Simulation summary

formula  space group  theory  remark  average P-site bond length (first coordination sphere) [angstrom]
C<sub>6</sub>H<sub>14</sub>Cl<sub>4</sub>CoP<sub>2</sub>  P2<sub>1</sub>/c, No. 14  r2SCAN+D3(BJ)  -  1.394
Al<sub>2</sub>InBP<sub>4</sub>  Cm, No. 8  DFT-r2SCAN  -  2.275
Sn<sub>2</sub>InAlBa<sub>4</sub>P<sub>2</sub>  Pm, No. 6  DFT-PBEsol  -  2.385
P<sub>3</sub>Te<sub>2</sub>S<sub>2</sub>  C2/m, No. 12  DFT-PBEsol  doubtful: a label or description may not fit the structure that was computed  2.580
P<sub>2</sub>OS<sub>2</sub>  C2/m, No. 12  HSE06+D3  -  2.196
W<sub>2</sub>P<sub>3</sub>  C2/m, No. 12  DFT-r2SCAN  -  2.472
C4H4P8  P21/c  rVV10  -  2.127
InB<sub>3</sub>P<sub>4</sub>  Cm, No. 8  DFT-r2SCAN  -  1.872